When NV⁻ in 3C-SiC is calculated with VASP (PBE), the zero-field splitting D is 1680 MHz and the transverse zero-field splitting E is 2.22 MHz.
We ran PBE spin-spin tensor on the negatively charged NV center with one side-site and one back-site silicon atom in diamond strained by (−0.7%, +2%, +0.5%) and found that its zero-field splitting D is 2819 MHz and its transverse zero-field splitting E is 562 MHz.